* La₃Zn₂Ga (space group P4/mmm, tetragonal): r²SCAN mean Bader basin volume (La) 25.4 Å³, mean Bader basin volume (Zn) 27.1 Å³, mean Bader basin volume (Ga) 29.1 Å³